lead sesquioxide (space group R-3c, no. 167) by r²SCAN → electron effective mass 1.20 m0
C6H15N3O7 (space group C2/c) by r2SCAN+rVV10 → electron effective mass 39.00 m0
K2SeCl4 (space group I4/mmm, no. 139) by r2SCAN+rVV10 → electron effective mass 0.84 m0
CdRuF6 (space group R-3, no. 148) by r²SCAN → electron effective mass 10.00 m0
Ba2CeThP4 (space group P2/m, no. 10) by r2SCAN+rVV10 → electron effective mass 2.60 m0
Nb(PF6)F4 (space group P-1, no. 2) by r2SCAN+rVV10 → electron effective mass 12.00 m0
CsNiSbCl6 (space group P312, no. 149) by r2SCAN+U+rVV10 → electron effective mass 21.00 m0
lead manganite (space group C2/c, no. 15) by r2SCAN+U → electron effective mass 6.60 m0